Computed values

MnIrB2 (Amm2, #38), double counting: fixed, kelvin: 600 by r²SCAN+DMFT at 600 K with a fixed double counting, paramagnetic -> paramagnet's gap by DMFT 0.0 eV, largest instantaneous local moment along one axis by DMFT 2.65 μB
Sc6GeTe5 (C2/m, #12) by r²SCAN+rVV10 -> density 5.52 g/cm³, energy above competing phases 11 meV/atom, cohesive energy 4.80 eV/atom, states at Fermi level 0.61 per eV per atom
Mg2SnP2Te (I-4m2) by r²SCAN+rVV10 -> net magnetic moment 0.00 μB/atom
Sr3NiCu2 (Cmcm), (001) surface, no spin by DFT (r2SCAN) -> surface energy 0.30 J/m2
In4AsP3 (P-43m) by r²SCAN+rVV10 -> shear modulus 32 GPa, Young's modulus 84 GPa
Pd2PTe3 (P-3m1, #164), (0001) slab by DFT (r2SCAN) -> adsorption energy of whole H2S in r2SCAN -0.13 eV
Mo6Re (C2/m, #12) by DFT (r2SCAN) -> bulk modulus 285 GPa
NbZnAlGe (I-4m2, #119) by DFT-PBEsol -> formation energy -0.28 eV/atom